DFT results

* La3Cu9Ga2 (space group Immm): r2SCAN unscreened plasma energy of free electrons 3.47 eV, least unscreened plasma energy over polarisations 3.08 eV, lowest plasmon 12.90 eV, plasmonic quality −ε1/ε2 at 633 nm 0.51, sunlight absorbed by an opaque piece 35 %, daylight through a 10 nm film 27 %
* Na<sub>3</sub>Ba<sub>7</sub>Pt<sub>2</sub> (space group Cmmm, orthorhombic): r2SCAN electrons per atom (filled shells, Ba 5p) 6.0, band centre from the Fermi level (filled shells, Ba 5p) -14.55 eV, electrons per atom (filled shells, Pt 5d) 9.5, band centre from the Fermi level (filled shells, Pt 5d) -3.15 eV
* Pb3As2Se6 (space group P-3): r²SCAN+rVV10 energy above hull 48 meV/atom, cohesive energy 3.26 eV/atom, density 6.44 g/cm³, formation energy with spin-orbit coupling -0.318 eV/atom
* Ti<sub>2</sub>Ni<sub>3</sub>Pd<sub>3</sub> (space group Pmmm, orthorhombic): r2SCAN colour CIELAB (L*) 85, colour CIELAB (a*) -1, colour CIELAB (b*) -1, colour CIELAB (C*) 1